DFT results

formula; symmetry; system; functional; remark; result
Mg3Hg4Se2Te5; R3m; -0.8% uniaxial strain along [0001]; HSE06; -; mean transverse strain 0.214 %
Pd5Si2; C2/c; at 2 GPa; r2SCAN-L; -; density of states within about 0.4 eV of the Fermi level 0.321 states/eV per atom
CrFeAl; I4mm; -; r2SCAN-L; -; "density of states within about 0.2 eV of the Fermi level 0.826 states/eV per atom; mean Fermi velocity 2.222 10⁵ m/s"
Nb3Mn5Co3Zn; P3m1; -; r²SCAN; doubtful; "density of states within about 0.4 eV of the Fermi level 0.978 states/eV per atom; spin polarisation near the Fermi level -13.41 %; largest spin moment on one atom 2.423 μB"
Tl2IrBr5; P4/mmm; -; PBEsol; -; volume 31.4 Å³ per atom
SnNi2SeS2; C2/m; -; PBEsol; -; formation energy -0.40 eV per atom
Ni2CuSn4; R-3m; -; r²SCAN; -; "elastic constant C33 168.6 GPa; elastic constant C44 54.95 GPa; Poisson's ratio (Hill average) 0.297; longitudinal speed of sound in a polycrystal 4.424 km/s; transverse speed of sound in a polycrystal 2.379 km/s; elastic Debye temperature 298.2 K"
Rb2WClI2Br3; Fmm2; uniaxially strained by +0.5% along [100]; vdW-DF3-opt1; -; density of states within about 0.2 eV of the Fermi level 1.204 states/eV per atom